| formula | system | method | remark | surface segregation energy from the fifth layer, negative if favourable [eV] | segregation energy from the fifth atomic layer to the second atomic layer (negative if favourable) [eV] | E(layer 3) − E(layer 5), negative if segregation is favourable [eV] | segregation energy from the fifth atomic layer to the fourth atomic layer (negative if favourable) [eV] |
|---|---|---|---|---|---|---|---|
| AlN(11$\bar{2}$0) (clean surface) | neutral S atom on N's site, cell area 1.07 nm² | rev-vdW-DF2//r2SCAN+rVV10 | r2SCAN+rVV10 missed its lab check; the reference has a trapped carrier, so it depends on that one's depth | -2.97 | -1.28 | -0.67 | -0.26 |